Relaxed structures from a DFT study of these cases:
- N on Si's site with added H near the interface of nitrided SiO2 on Si(001)
- N on Si's site near the interface of nitrided SiO2 on Si(001)

They can include metastable forms and reference structures, such as a clean host or a free molecule. Learned potentials proposed many of the starting structures, and made any amorphous part.

A periodic cell (H5N10O79Si168, charge -1), relaxed in r2SCAN:
262
Lattice="12.1738 0 0 0 12.1738 0 0.1774 0.0424 29.7856" pbc="T T T"
O 0.731 5.758 0.131
O 4.861 9.862 0.166
O 7.22 2.593 0.303
Si 10.706 11.714 0.324
Si 1.627 0.28 0.369
Si 8.769 3.044 0.565
O 1.275 3.397 0.632
Si 4.019 5.379 0.555
Si 10.768 7.886 0.594
Si 6.364 10.371 0.599
Si 5.788 1.913 0.67
Si 8.489 6.995 0.718
Si 3.415 9.284 0.712
Si 0.062 6.337 1.559
Si 9.791 1.251 1.732
Si 1.405 2.202 1.747
Si 10.931 9.877 1.812
Si 4.845 3.661 1.902
Si 8.6 4.966 1.884
Si 3.74 7.294 1.868
Si 7.338 8.641 1.891
Si 6.102 0.035 2.003
Si 2.413 10.929 1.97
Si 11.635 1.84 3.102
Si 10.543 5.445 3.095
Si 1.822 6.759 3.123
Si 8.021 0.619 3.219
Si 6.725 4.327 3.198
Si 5.54 7.923 3.234
Si 9.147 9.286 3.242
Si 0.58 10.307 3.247
Si 3.066 2.971 3.251
Si 4.233 11.643 3.299
Si 9.832 7.332 4.45
Si 12.186 0.027 4.537
Si 7.36 2.476 4.535
Si 11.034 3.648 4.522
Si 2.406 4.884 4.486
Si 6.121 6.111 4.596
Si 1.223 8.509 4.587
Si 4.878 9.76 4.57
Si 3.68 1.244 4.69
Si 8.556 11.026 4.66
Si 9.185 3.08 5.895
Si 0.634 4.284 5.917
Si 4.242 5.494 5.881
Si 7.994 6.729 5.868
Si 11.571 7.928 5.927
Si 3.055 9.143 5.924
Si 6.699 10.385 5.942
Si 1.812 0.625 5.958
Si 5.551 1.861 5.952
Si 10.399 11.613 5.966
Si 6.105 0.021 7.316
Si 9.758 1.261 7.296
Si 1.221 2.47 7.297
Si 4.882 3.691 7.275
Si 8.566 4.913 7.256
Si 12.182 6.109 7.284
Si 3.651 7.311 7.271
Si 7.347 8.542 7.259
Si 10.985 9.761 7.302
Si 2.436 10.96 7.293
Si 3.053 3.076 8.646
Si 6.72 4.312 8.615
Si 10.359 5.531 8.649
Si 5.494 7.935 8.601
Si 7.936 0.624 8.662
Si 11.571 1.864 8.658
Si 1.832 6.721 8.653
Si 9.148 9.158 8.657
Si 0.634 10.351 8.674
Si 4.259 11.584 8.651
Si 12.191 0.023 10.005
Si 3.629 1.236 9.996
Si 7.299 2.468 9.981
Si 10.951 3.702 9.982
Si 2.456 4.907 10.02
Si 6.113 6.141 9.976
Si 9.757 7.346 10.048
Si 4.853 9.737 9.998
Si 8.532 10.967 10.033
Si 1.222 8.527 10.05
Si 5.447 1.869 11.325
Si 9.127 3.093 11.326
Si 0.595 4.285 11.335
Si 1.827 0.628 11.393
Si 4.307 5.562 11.356
Si 7.9 6.745 11.38
Si 11.581 7.939 11.442
Si 3.04 9.136 11.415
Si 6.667 10.349 11.359
Si 10.384 11.569 11.367
Si 9.804 1.271 12.639
Si 6.015 0.024 12.657
Si 1.23 2.492 12.716
Si 4.87 3.716 12.69
Si 8.475 4.89 12.706
Si 12.166 6.053 12.756
Si 3.652 7.322 12.812
Si 7.263 8.549 12.774
Si 10.97 9.782 12.812
Si 2.379 10.958 12.777
Si 7.913 0.673 13.845
Si 2.978 3.39 14.016
Si 11.602 1.85 14.071
Si 6.68 4.253 14.104
Si 10.298 5.41 14.056
Si 1.883 6.409 14.105
Si 9.092 9.184 14.114
Si 4.188 11.66 14.085
Si 5.466 7.97 14.224
Si 0.616 10.312 14.256
Si 7.4 2.381 15.347
Si 9.67 7.25 15.347
Si 8.486 11.155 15.305
Si 3.685 1.454 15.352
Si 11.069 3.697 15.485
Si 5.971 5.986 15.53
Si 1.195 8.316 15.548
Si 12.217 0.105 15.581
Si 4.861 9.905 15.587
N 0.163 4.418 16.263
Si 5.711 1.337 16.595
Si 9.381 2.473 16.649
Si 10.104 0.026 16.679
O 2.853 4.697 16.726
Si 7.81 6.907 16.724
Si 6.564 11.246 16.694
Si 1.921 1.023 16.829
Si 11.343 7.997 16.792
Si 3.133 8.792 16.855
H 10.867 9.41 16.859
Si 4.099 5.7 17.003
O 7.181 8.45 17.003
O 3.632 7.256 17.11
Si 1.394 4.09 17.299
O 1.629 2.456 17.565
H 5.571 1.895 17.969
O 2.424 12.099 17.959
O 8.962 3.233 18.096
N 9.96 11.315 18.213
O 0.445 10.491 18.332
N 7.176 10.797 18.34
O 4.549 5.335 18.52
Si 7.043 9.088 18.502
N 2.998 9.432 18.494
Si 1.98 10.786 18.8
Si 8.434 6.665 19.016
Si 11.258 7.387 19.121
O 5.585 8.718 19.067
Si 11.22 10.54 19.148
Si 8.48 11.649 19.075
O 8.201 1.079 19.29
Si 1.026 5.078 19.406
O 0.517 6.662 19.449
O 8.178 8.279 19.362
Si 8.384 2.685 19.504
N 10.001 6.171 19.612
O 7.219 5.854 19.688
Si 4.101 8.77 19.677
O 6.929 3.285 19.962
Si 3.924 5.663 19.982
N 11.048 8.951 19.98
O 11.956 4.295 20.155
O 2.449 5.034 20.238
O 3.772 7.267 20.19
O 11.355 11.659 20.342
O 1.967 11.068 20.398
Si 10.456 4.754 20.611
O 8.773 11.123 20.592
Si 6.62 4.725 20.659
N 9.454 3.264 20.76
O 5.043 4.964 20.933
O 4.106 9.753 20.977
Si 10.115 11.634 21.384
Si 2.922 10.644 21.63
Si 10.796 8.965 21.713
O 7.449 4.935 22.044
O 9.869 0.855 22.076
O 10.601 5.298 22.161
O 9.483 8.151 22.201
Si 9.364 2.37 22.273
O 3.44 12.014 22.315
O 10.531 10.444 22.371
O 12.096 8.441 22.54
O 2.189 9.741 22.745
O 7.901 2.216 23.012
O 5.851 0.541 23.059
O 10.431 2.984 23.31
Si 11.046 4.464 23.476
O 5.527 5.58 23.541
Si 7.126 5.631 23.458
Si 4.319 0.351 23.553
O 0.48 4.404 23.587
O 7.558 7.183 23.608
Si 0.972 9.109 23.579
Si 8.85 8.164 23.703
Si 7.014 1.232 23.96
O 2.954 5.231 24.001
O 3.876 1.797 24.171
O 8.451 9.64 24.279
O 7.918 0.052 24.549
O 0.369 10.269 24.525
O 7.809 4.743 24.625
H 9.825 7.59 24.623
O 1.455 7.928 24.576
Si 1.618 4.632 24.695
Si 4.413 5.443 24.664
O 4.199 11.409 24.726
O 10.41 5.038 24.85
Si 8.758 10.991 25.133
O 10.308 11.468 25.072
O 6.222 1.965 25.22
Si 4.668 2.47 25.446
O 1.913 3.294 25.547
O 4.7 4.092 25.517
O 4.503 6.8 25.542
Si 9.054 4.633 25.65
Si 11.683 10.918 25.71
O 1.128 5.655 25.824
Si 0.935 7.227 25.939
O 5.402 9.393 25.885
Si 4.392 10.654 26.125
O 11.542 7.432 26.241
O 9.148 3.139 26.262
Si 5.299 7.868 26.469
O 0.383 12.046 26.468
O 3.009 9.997 26.683
O 8.382 10.762 26.69
O 6.776 7.328 26.769
N 3.803 2.048 26.904
O 8.82 5.66 26.859
O 11.283 9.882 26.878
Si 2.313 2.928 27.073
O 1.754 7.76 27.214
O 9.24 8.207 27.239
O 4.87 11.743 27.244
Si 10.839 8.408 27.313
O 10.825 1.464 27.494
Si 8.188 7.004 27.468
Si 9.432 2.255 27.595
O 1.181 2.003 27.724
Si 2.903 8.744 27.719
Si 12.274 0.822 27.754
N 8.255 1.047 27.844
H 7.291 1.354 27.792
O 4.349 7.991 27.782
Si 4.227 0.839 28.047
O 2.337 4.24 28.05
Si 8.454 11.544 28.108
O 9.557 3.301 28.846
O 11.36 8.113 28.801
O 9.872 11.313 28.886
O 2.964 0.407 28.972
O 5.366 1.468 29.009
O 7.948 6.795 29.039
O 7.299 10.856 29.013
H 5.098 5.62 29.174
O 2.568 9.206 29.217
N 0.23 0.086 29.337
Si 2.08 4.692 29.606

A periodic cell (H5N10O79Si168, net moment 1 μB), relaxed in r2SCAN:
262
Lattice="12.1738 0 0 0 12.1738 0 0.1774 0.0424 29.7856" pbc="T T T"
O 0.736 5.766 0.134
O 4.864 9.87 0.171
O 7.22 2.598 0.307
Si 10.705 11.721 0.324
Si 1.625 0.286 0.369
Si 8.77 3.051 0.56
O 1.276 3.407 0.639
Si 4.022 5.387 0.556
Si 10.77 7.892 0.601
Si 6.367 10.382 0.599
Si 5.789 1.916 0.67
Si 8.492 6.996 0.718
Si 3.417 9.29 0.711
Si 0.066 6.343 1.56
Si 9.79 1.258 1.732
Si 1.404 2.209 1.747
Si 10.929 9.885 1.817
Si 4.846 3.666 1.901
Si 8.603 4.97 1.887
Si 3.744 7.3 1.869
Si 7.34 8.647 1.888
Si 6.102 0.042 2.009
Si 2.411 10.934 1.97
Si 11.631 1.85 3.103
Si 10.544 5.452 3.099
Si 1.825 6.767 3.123
Si 8.021 0.626 3.222
Si 3.065 2.979 3.25
Si 6.725 4.333 3.197
Si 5.544 7.93 3.234
Si 9.145 9.293 3.246
Si 0.578 10.315 3.25
Si 4.229 11.65 3.299
Si 12.184 0.037 4.537
Si 7.36 2.485 4.536
Si 11.031 3.656 4.527
Si 2.406 4.892 4.485
Si 9.83 7.338 4.453
Si 6.123 6.116 4.597
Si 1.223 8.515 4.586
Si 4.876 9.767 4.568
Si 3.677 1.253 4.689
Si 8.553 11.034 4.665
Si 5.548 1.872 5.949
Si 9.18 3.092 5.901
Si 0.633 4.292 5.916
Si 4.241 5.502 5.88
Si 7.994 6.733 5.874
Si 11.572 7.934 5.927
Si 3.055 9.149 5.923
Si 6.693 10.39 5.943
Si 1.808 0.636 5.957
Si 10.398 11.625 5.969
Si 6.102 0.033 7.31
Si 9.761 1.277 7.302
Si 1.221 2.481 7.298
Si 4.88 3.701 7.275
Si 8.563 4.92 7.272
Si 12.179 6.113 7.284
Si 3.648 7.317 7.27
Si 7.335 8.544 7.259
Si 10.984 9.768 7.298
Si 2.434 10.97 7.289
Si 3.052 3.088 8.646
Si 6.706 4.325 8.627
Si 5.483 7.936 8.61
Si 9.14 9.163 8.641
Si 4.257 11.597 8.643
Si 7.932 0.632 8.654
Si 11.576 1.884 8.668
Si 10.365 5.536 8.66
Si 1.828 6.728 8.65
Si 0.635 10.357 8.669
Si 12.185 0.029 9.998
Si 3.629 1.25 9.995
Si 7.307 2.479 9.977
Si 10.969 3.718 10.014
Si 2.452 4.917 10.022
Si 6.087 6.145 10.006
Si 9.741 7.358 10.035
Si 1.213 8.531 10.046
Si 4.851 9.753 9.989
Si 8.53 10.972 10.013
Si 5.459 1.849 11.321
Si 9.129 3.102 11.332
Si 6.675 10.346 11.341
Si 10.374 11.574 11.35
Si 1.833 0.616 11.385
Si 0.622 4.322 11.376
Si 4.263 5.57 11.397
Si 7.894 6.749 11.378
Si 11.559 7.961 11.425
Si 3.036 9.147 11.399
Si 9.786 1.265 12.627
Si 1.185 2.475 12.727
Si 4.918 3.721 12.699
Si 8.47 4.897 12.705
Si 6.032 12.18 12.656
Si 12.133 6.1 12.77
Si 3.651 7.369 12.839
Si 7.271 8.556 12.764
Si 10.96 9.803 12.802
Si 2.372 10.955 12.777
Si 7.917 0.659 13.857
Si 3.156 2.843 13.897
Si 11.555 1.858 14.077
Si 6.705 4.25 14.134
Si 10.277 5.434 14.064
Si 1.729 6.839 14.091
Si 9.095 9.194 14.106
Si 4.236 11.521 14.062
Si 5.499 7.956 14.227
Si 0.574 10.421 14.25
Si 9.666 7.274 15.346
Si 8.509 11.148 15.317
Si 3.762 1.209 15.429
Si 7.418 2.37 15.355
Si 11.051 3.714 15.468
Si 5.99 5.992 15.535
Si 12.196 0.156 15.596
Si 1.122 8.545 15.615
Si 4.91 9.844 15.612
N 0.197 4.394 16.187
O 2.882 4.671 16.522
Si 5.782 1.287 16.634
Si 10.105 0.032 16.709
Si 9.39 2.474 16.667
Si 7.824 6.911 16.731
Si 6.604 11.207 16.715
Si 11.291 8.054 16.818
Si 1.917 0.992 16.851
Si 4.074 5.706 16.932
Si 3.13 8.813 16.866
H 10.731 9.433 16.917
O 3.533 7.239 17.043
O 7.186 8.447 17.021
Si 1.449 4.093 17.205
O 1.703 2.469 17.508
H 5.566 1.855 17.992
O 2.385 12.101 18.015
O 8.958 3.231 18.102
N 9.966 11.322 18.236
O 0.438 10.463 18.347
N 7.19 10.773 18.364
O 4.468 5.316 18.456
Si 7.047 9.067 18.529
N 3.007 9.432 18.504
Si 1.966 10.764 18.836
Si 8.438 6.645 19.017
Si 11.248 7.386 19.129
O 5.581 8.696 19.068
Si 8.484 11.64 19.1
Si 11.216 10.527 19.174
O 8.196 1.069 19.286
Si 1.031 5.072 19.335
O 0.515 6.652 19.394
O 8.176 8.252 19.384
Si 8.383 2.674 19.514
O 7.208 5.819 19.641
N 10.003 6.156 19.603
Si 4.102 8.757 19.691
Si 3.9 5.645 19.943
O 6.926 3.264 19.966
O 11.953 4.266 20.042
N 11.042 8.937 20
O 2.427 5.013 20.203
O 3.757 7.247 20.163
O 1.954 11.021 20.432
O 11.36 11.645 20.363
Si 6.612 4.712 20.643
Si 10.477 4.726 20.579
O 8.778 11.116 20.612
N 9.462 3.25 20.756
O 5.029 4.948 20.878
O 4.112 9.732 20.991
Si 10.12 11.624 21.409
Si 10.803 8.951 21.741
Si 2.931 10.621 21.659
O 7.44 4.95 22.021
O 9.872 0.85 22.087
O 10.664 5.272 22.118
O 9.498 8.128 22.23
Si 9.366 2.365 22.28
O 3.446 12.002 22.318
O 10.531 10.431 22.391
O 12.117 8.439 22.547
O 2.218 9.715 22.781
O 7.9 2.218 23.007
O 5.853 0.539 23.058
O 10.434 2.983 23.308
Si 7.114 5.634 23.445
Si 11.065 4.458 23.462
O 5.516 5.562 23.522
Si 4.322 0.348 23.558
O 0.494 4.386 23.59
O 7.533 7.19 23.594
Si 0.984 9.1 23.603
Si 8.834 8.158 23.721
Si 7.015 1.231 23.96
O 2.951 5.237 24.013
O 3.878 1.794 24.173
O 8.448 9.642 24.282
O 7.926 0.055 24.542
O 0.375 10.271 24.528
O 7.811 4.75 24.606
O 1.448 7.917 24.601
Si 1.621 4.626 24.706
Si 4.416 5.44 24.664
H 9.782 7.573 24.662
O 4.202 11.406 24.731
O 10.408 5.055 24.815
Si 8.759 10.993 25.135
O 10.31 11.465 25.073
O 6.225 1.964 25.22
Si 4.67 2.468 25.448
O 4.705 4.09 25.517
O 4.523 6.798 25.537
O 1.923 3.288 25.553
Si 9.06 4.647 25.63
Si 11.687 10.921 25.713
O 1.111 5.64 25.834
O 5.405 9.392 25.889
Si 0.927 7.212 25.96
Si 4.39 10.648 26.129
O 9.161 3.156 26.251
O 11.535 7.424 26.262
Si 5.306 7.867 26.471
O 0.383 12.052 26.471
O 3.006 9.985 26.68
O 8.38 10.77 26.692
O 8.832 5.677 26.837
O 6.783 7.335 26.777
N 3.81 2.047 26.909
O 11.29 9.883 26.88
Si 2.321 2.927 27.08
O 1.755 7.743 27.23
O 9.242 8.22 27.266
Si 10.842 8.415 27.327
O 4.865 11.736 27.251
O 10.829 1.479 27.495
Si 8.196 7.007 27.471
Si 9.436 2.271 27.586
O 1.188 2.005 27.734
Si 2.904 8.735 27.72
Si 12.275 0.83 27.755
N 8.259 1.061 27.834
H 7.295 1.367 27.772
O 4.351 7.984 27.783
Si 4.229 0.836 28.051
O 2.345 4.242 28.055
Si 8.454 11.558 28.105
O 9.554 3.314 28.842
O 11.37 8.132 28.814
O 9.872 11.326 28.886
O 2.966 0.408 28.979
O 5.369 1.462 29.015
O 7.959 6.775 29.041
O 7.3 10.876 29.018
H 5.106 5.629 29.179
O 2.573 9.206 29.218
N 0.228 0.093 29.34
Si 2.083 4.699 29.607

A periodic cell (H5N10O79Si168, charge -2, net moment 1 μB), relaxed in r2SCAN:
262
Lattice="12.1738 0 0 0 12.1738 0 0.1774 0.0424 29.7856" pbc="T T T"
O 0.735 5.754 0.127
O 4.865 9.859 0.162
O 7.221 2.592 0.294
Si 10.707 11.713 0.327
Si 1.628 0.279 0.373
Si 8.77 3.043 0.566
O 1.28 3.39 0.624
Si 4.022 5.377 0.555
Si 10.771 7.884 0.596
Si 6.367 10.369 0.602
Si 5.79 1.913 0.671
Si 8.491 6.995 0.72
Si 3.419 9.283 0.714
Si 0.065 6.332 1.558
Si 9.792 1.25 1.733
Si 1.406 2.202 1.749
Si 10.934 9.876 1.813
Si 4.848 3.66 1.903
Si 8.602 4.965 1.883
Si 3.743 7.292 1.868
Si 7.341 8.64 1.894
Si 6.105 0.035 2.003
Si 2.418 10.928 1.97
Si 11.636 1.841 3.103
Si 10.544 5.444 3.095
Si 1.823 6.757 3.121
Si 8.022 0.619 3.222
Si 6.728 4.328 3.199
Si 5.543 7.922 3.237
Si 9.15 9.287 3.246
Si 0.584 10.307 3.248
Si 3.067 2.972 3.252
Si 4.235 11.644 3.3
Si 12.192 0.028 4.536
Si 7.364 2.479 4.536
Si 11.036 3.649 4.526
Si 2.409 4.885 4.488
Si 9.833 7.33 4.45
Si 6.125 6.11 4.601
Si 1.226 8.507 4.587
Si 4.879 9.761 4.57
Si 3.683 1.246 4.692
Si 8.559 11.027 4.664
Si 9.187 3.083 5.9
Si 0.637 4.284 5.92
Si 4.245 5.494 5.885
Si 7.998 6.729 5.874
Si 11.574 7.923 5.926
Si 3.058 9.142 5.925
Si 6.7 10.384 5.943
Si 1.814 0.627 5.96
Si 5.554 1.867 5.952
Si 10.407 11.615 5.965
Si 6.111 0.027 7.311
Si 9.773 1.265 7.296
Si 1.228 2.473 7.303
Si 4.884 3.693 7.282
Si 8.57 4.914 7.269
Si 12.186 6.107 7.288
Si 3.652 7.31 7.276
Si 7.344 8.541 7.263
Si 10.988 9.757 7.297
Si 2.44 10.96 7.292
Si 6.719 4.316 8.627
Si 5.493 7.929 8.611
Si 4.266 11.592 8.643
Si 7.949 0.625 8.651
Si 11.58 1.873 8.67
Si 3.057 3.079 8.655
Si 10.369 5.529 8.661
Si 1.834 6.718 8.659
Si 9.148 9.158 8.652
Si 0.634 10.344 8.668
Si 12.198 0.016 9.996
Si 3.636 1.235 9.998
Si 7.316 2.462 9.972
Si 10.979 3.712 10.012
Si 2.459 4.91 10.035
Si 6.094 6.134 10.003
Si 9.757 7.351 10.044
Si 4.854 9.747 9.988
Si 8.538 10.969 10.027
Si 1.222 8.527 10.051
Si 5.468 1.867 11.314
Si 9.135 3.099 11.327
Si 6.673 10.345 11.349
Si 1.824 0.627 11.386
Si 0.622 4.299 11.384
Si 4.288 5.553 11.399
Si 7.902 6.741 11.379
Si 11.578 7.936 11.442
Si 3.05 9.136 11.405
Si 10.388 11.578 11.363
Si 9.816 1.282 12.643
Si 6.021 12.188 12.648
Si 1.28 2.478 12.728
Si 4.859 3.671 12.694
Si 8.479 4.891 12.714
Si 12.199 6.098 12.789
Si 3.614 7.342 12.826
Si 7.266 8.545 12.769
Si 10.976 9.792 12.805
Si 2.38 10.955 12.763
Si 7.919 0.67 13.837
Si 11.616 1.889 14.066
Si 3.029 3.29 14.07
Si 6.67 4.239 14.093
Si 10.311 5.428 14.052
Si 9.098 9.186 14.103
Si 4.205 11.599 14.076
Si 1.864 6.523 14.189
Si 5.465 7.951 14.208
Si 0.602 10.375 14.257
Si 3.705 1.364 15.322
Si 7.388 2.372 15.34
Si 9.668 7.258 15.346
Si 8.497 11.153 15.297
Si 11.053 3.715 15.492
Si 5.95 5.971 15.518
Si 1.173 8.424 15.532
Si 12.211 0.147 15.57
Si 4.883 9.868 15.573
N 12.262 4.428 16.362
Si 5.71 1.302 16.581
Si 9.365 2.473 16.632
Si 10.104 0.04 16.67
Si 7.799 6.895 16.706
Si 6.573 11.228 16.677
Si 1.934 1.016 16.812
O 2.821 4.714 16.758
Si 11.338 8.021 16.789
Si 3.126 8.813 16.842
H 10.804 9.411 16.915
Si 4.067 5.715 16.988
O 7.168 8.434 17.004
O 3.603 7.271 17.111
Si 1.377 4.084 17.312
O 1.65 2.453 17.542
H 5.564 1.86 17.956
O 2.414 12.108 17.971
O 8.951 3.228 18.089
N 9.964 11.332 18.213
O 0.446 10.486 18.333
N 7.184 10.786 18.333
O 4.548 5.361 18.508
Si 7.048 9.079 18.498
N 3.01 9.447 18.493
Si 1.98 10.79 18.799
Si 8.439 6.656 18.996
Si 11.263 7.381 19.107
O 5.596 8.717 19.085
Si 11.217 10.538 19.137
Si 8.479 11.647 19.066
O 8.193 1.075 19.3
Si 1.027 5.07 19.415
O 8.187 8.269 19.352
Si 8.378 2.682 19.496
O 0.516 6.656 19.457
N 10.003 6.164 19.607
O 7.227 5.852 19.687
Si 4.105 8.776 19.672
O 6.925 3.282 19.962
Si 3.923 5.674 19.969
N 11.046 8.947 19.975
O 11.962 4.296 20.19
O 2.453 5.04 20.248
O 3.767 7.277 20.192
O 11.356 11.651 20.343
O 1.96 11.063 20.402
Si 6.617 4.726 20.649
Si 10.454 4.756 20.609
O 8.771 11.118 20.586
N 9.451 3.261 20.756
O 5.043 4.973 20.923
O 4.108 9.756 20.98
Si 10.112 11.628 21.376
Si 2.919 10.64 21.626
Si 10.794 8.963 21.701
O 7.442 4.928 22.042
O 9.868 0.848 22.075
O 10.58 5.299 22.167
O 9.483 8.146 22.198
Si 9.366 2.365 22.263
O 3.433 12.011 22.319
O 10.524 10.438 22.369
O 12.092 8.441 22.538
O 2.191 9.737 22.748
O 7.905 2.211 23.013
O 5.85 0.541 23.054
O 10.432 2.977 23.305
Si 4.318 0.348 23.55
Si 11.038 4.461 23.473
O 5.525 5.585 23.541
Si 7.125 5.627 23.452
O 0.473 4.41 23.589
O 7.562 7.177 23.611
Si 0.968 9.108 23.574
Si 8.855 8.158 23.699
Si 7.015 1.228 23.956
O 2.952 5.228 23.998
O 3.875 1.793 24.17
O 8.454 9.633 24.283
O 7.909 0.042 24.549
O 0.367 10.272 24.519
O 7.802 4.737 24.624
H 9.831 7.586 24.62
O 1.446 7.93 24.577
Si 1.616 4.632 24.693
Si 4.411 5.441 24.661
O 4.208 11.407 24.727
O 10.405 5.028 24.853
Si 8.757 10.986 25.132
O 10.305 11.47 25.072
O 6.222 1.962 25.216
Si 4.668 2.467 25.443
O 1.912 3.293 25.543
O 4.699 4.089 25.512
O 4.498 6.797 25.543
Si 9.047 4.626 25.649
Si 11.68 10.915 25.706
O 1.135 5.655 25.826
Si 0.933 7.226 25.94
O 5.403 9.389 25.888
Si 4.395 10.653 26.127
O 11.539 7.419 26.246
O 9.14 3.132 26.262
Si 5.296 7.864 26.469
O 0.38 12.039 26.47
O 3.011 9.997 26.683
O 8.383 10.758 26.69
O 6.772 7.322 26.771
N 3.803 2.046 26.901
O 8.813 5.653 26.859
O 11.278 9.872 26.867
Si 2.312 2.926 27.07
O 1.75 7.766 27.213
O 9.237 8.199 27.236
O 4.872 11.742 27.246
Si 10.836 8.401 27.312
O 10.825 1.462 27.489
Si 8.185 6.997 27.47
Si 9.431 2.251 27.596
O 1.18 2 27.715
Si 2.902 8.744 27.72
Si 12.273 0.819 27.754
N 8.256 1.041 27.846
H 7.292 1.349 27.806
O 4.345 7.987 27.781
Si 4.227 0.84 28.048
O 2.339 4.238 28.047
Si 8.457 11.538 28.109
O 9.559 3.297 28.844
O 11.358 8.116 28.8
O 9.878 11.309 28.883
O 2.963 0.408 28.969
O 5.367 1.469 29.007
O 7.948 6.793 29.04
O 7.303 10.85 29.013
H 5.098 5.616 29.17
O 2.57 9.206 29.218
N 0.231 0.086 29.337
Si 2.084 4.689 29.605
